First-principles data

With PBE0-D3(BJ)//ωB97X-D3(BJ), we obtain for SiCl2(O2CH)⁺ formation from gas-phase SiCl3(O2CH) (e⁻ + SiCl3(O2CH) → SiCl2(O2CH)⁺ + Cl + 2e⁻) (remark: not checked against measurements) a thermochemical threshold E_th(0 K) of 11.41 eV.